DFT results

When the reactant complex of the gas-phase reaction MoH2Cp2 + C6H5OH → MoH2(OC6H5)Cp + CpH (singlet; second reactant: a molecular model of a phenolic hydroxyl; surface modeled: an oxidised carbon mask, or a resist) is calculated with PBE0-D3(BJ)//ωB97X-D3(BJ) (remark: not checked against measurements), the ΔH(298 K) relative to separated reactants is -38.6 kJ/mol. We ran PW6B95-D3(BJ)//ωB97X-D3(BJ) on the initial complex formed between RuCl4 and N2H4 in the gas phase before the oxidative-addition step that yields Ru(NH2)2Cl4 (multiplicity: singlet) (remark: not checked against measurements; a ground state's spin is unsure; spin-contaminated) and found that its ΔH(298 K) relative to separated reactants is -120.3 kJ/mol.